Computed values

According to PET-OMat-S (machine-learned potential), an indium-on-germanium substitution in Ag1 Cu1 Ge1 Hg1 Te4 [I-4, tetragonal] (1 out of 4) has a substitution energy of -0.59 eV.
According to BEEF-vdW, a neutral palladium-on-bismuth antisite (site 2 of 2) in Bi3 Cr1 Pd12 [P4/mmm, tetragonal] (32-atom supercell, referenced to the pure elements) (remark: doubtful: it includes the strain energy of another functional's geometry) has a formation enthalpy of 0.38 eV.